Simulation summary

Formula & Space group & System & Method & Remark & Result & measured \\
\hline
alpha-In2CdSe4 & - & same cell size and shape as MgIn2Se4 & HSE06 hybrid DFT & - & calculated minimum direct band gap 1.850 eV & unstrained In2CdSe4 (pseudocubic, P-42m): smallest direct gap = 1.72 eV (300 K, optical) \\
ZnSi2O5 & C2/c & - & GW (G0W0 from r²SCAN) & - & calculated minimum direct band gap 6.617 eV & - \\
Bi4RuBr2 & I4/m & - & rev-vdW-DF2 & doubtful: the cell's symmetry or starting geometry may have kept it from a lower structure & calculated minimum direct band gap 0.405 eV & - \\
C6H8N10O10 & P-1 & +1% biaxial strain in (001), no Poisson relaxation & rVV10 & - & calculated minimum direct band gap 2.262 eV & - \\
HfTiS3Se & Pm & - & r²SCAN+D3(BJ) & - & calculated minimum direct band gap 0.490 eV & - \\
HgZnCuBSe4 & I-4 & +1% [100] uniaxial strain, lateral dimensions fixed & HSE06 hybrid DFT & - & calculated minimum direct band gap 1.254 eV; mh* (harmonic average over directions) 0.305 m0 & - \\
Al2CdO4 & P21/m & biaxially strained by +1% in the (001) plane & SCAN & - & calculated minimum direct band gap 3.146 eV & - \\
ilmenite SnCdO3 & - & - & HSE06 hybrid DFT & - & calculated minimum direct band gap 2.879 eV & band gap = 3.07 eV (ilmenite) \\